{"compound": "antifluorite dilithium selenide", "method": "vdW-DF-C09", "B_0 [GPa]": 30}
{"compound": "AlGa2P2As", "space_group": "I-4m2", "method": "DFT-PBEsol", "B_0 [GPa]": 80}
{"compound": "antiperovskite Sc3InC", "method": "rev-vdW-DF2", "B_0 [GPa]": 102}
{"compound": "CdSnF6", "space_group": "R-3", "method": "DFT-PBEsol", "B_0 [GPa]": 15}